DFT results

PBE0-D3(BJ) run on gaseous POCl3 finished: P-O distance (centre to ligand) = 1.451 Å, P-Cl distance (centre to ligand) = 1.998 Å, intrinsic atomic orbital charge on the central P = 1.56 e, Bader charge on the central P = 3.17 e
ωB97X-D3(BJ) run on gaseous P(OMe)2⁻, singlet, anion of: dimethoxophosphorus finished: P-O distance (center to ligand) = 1.720 Å, O-P-O angle = 99 degrees
B3LYP-D4/C-PCM run on first transition state in the aqueous cleavage of the P-O bond of [PH(O)2-OCH2CH3]⁻ by OH⁻, 3 further explicit waters, etchant at 1 mol/L, associative path; at this point: P-O forms (remark: continuum solvation is poor at so high a charge) finished: P-O distance (bond to the leaving group) = 1.797 Å, magnitude of the imaginary frequency = 160 cm-1, P-O distance (forming bond) = 2.022 Å, angle between the forming bond and the bond to the leaving group = 167 degrees
B3LYP-D4/C-PCM run on the second transition state in the aqueous cleavage of the P-O bond of PO(OH)2-OSi(OH)3 (a cluster model of phosphosilicate glass) by acid hydrolysis with H3O⁺, 3 further explicit waters, etchant at 1 mol/L, associative path; at this point: P-O breaks and 2 H transfers finished: P-O distance (bond to the leaving group) = 2.014 Å, magnitude of the imaginary frequency = 314 cm-1
B3LYP-D4/C-PCM run on first transition state in the aqueous cleavage of the P-O bond of PO(OH)2-OSi(OH)3 (a cluster model of phosphosilicate glass) by HF2⁻, 3 further explicit waters, etchant at 1 mol/L, associative path; at this point: P-F forms and H transfer finished: P-O distance (bond to the leaving group) = 1.625 Å, magnitude of the imaginary frequency = 222 cm-1, P-F distance (forming bond) = 2.103 Å, angle between the forming bond and the bond to the leaving group = 170 degrees
B3LYP-D4/C-PCM run on second transition state in the aqueous cleavage of the P-O bond of PO(OH)2-OPO(OH)2 (a cluster model of phosphosilicate glass) by acid hydrolysis with H3O⁺, 3 further explicit waters, etchant at 1 mol/L, associative path; at this point: P-O breaks and 3 H transfers finished: P-O distance (bond to the leaving group) = 2.128 Å, magnitude of the imaginary frequency = 201 cm-1
ωB97X-D3(BJ) run on gaseous POI⁻, doublet, anion of: iodooxophosphorus finished: P-O distance = 1.504 Å, P-I distance = 2.677 Å, I-P-O angle = 108 degrees
B3LYP-D4/C-PCM run on first transition state in the aqueous cleavage of the P-O bond of [PH(O)2-OPH(O)2]²⁻ by water, 3 further explicit waters, in pure water, associative path; at this point: P-O forms and 2 H transfers (remark: continuum solvation is poor at so high a charge) finished: P-O distance (bond to the leaving group) = 1.686 Å, magnitude of the imaginary frequency = 200 cm-1, P-O distance (forming bond) = 2.193 Å, angle between the forming bond and the bond to the leaving group = 166 degrees
ωB97X-D3(BJ) run on gaseous P(OEt)2, name: diethoxophosphorus finished: P-O distance (center to ligand) = 1.630 Å, O-P-O angle = 103 degrees
B3LYP-D4/C-PCM run on the first transition state in the aqueous cleavage of the P-O bond of PH(O)(OCH2CH3)-OCH2CH3 by acid hydrolysis with H3O⁺, 3 further explicit waters, etchant at 1 mol/L, associative path; at this point: P-O forms finished: P-O distance (bond to the leaving group) = 1.560 Å, magnitude of the imaginary frequency = 162 cm-1, P-O distance (forming bond) = 2.388 Å, angle between the forming bond and the bond to the leaving group = 78 degrees
B3LYP-D4/C-PCM run on the transition state in the aqueous cleavage of the P-O bond of PO(OH)2-OSi(OH)3 (a cluster model of phosphosilicate glass) by OH⁻, 3 further explicit waters, etchant at 1 mol/L, direct path with no adduct; at this point: P-O forms, P-O breaks and H transfer finished: P-O distance (bond to the leaving group) = 2.407 Å, magnitude of the imaginary frequency = 125 cm-1, P-O distance (forming bond) = 2.639 Å, angle between the forming bond and the bond to the leaving group = 178 degrees
ωB97X-D3(BJ) run on gaseous P(O)H⁻, doublet, anion of: hydridooxophosphorus finished: P-O distance = 1.542 Å, P-H distance = 1.477 Å, H-P-O angle = 105 degrees
ωB97X-D3(BJ) run on gaseous P(OEt)⁺, doublet, cation of: ethoxophosphorus finished: P-O distance = 1.512 Å